{"compound": "SiMe2(NMe2)2 adsorbed on bare rutile SnO2(110)", "system": "coverage 0.78 per nm², intact", "method": "HSE06-D3//r2SCAN+rVV10", "remark": "not checked against measurements; depends on the slab's thickness; at best metastable, as a reacted form is lower in r2SCAN+rVV10", "adsorption energy (negative if bound) [eV]": -2.31}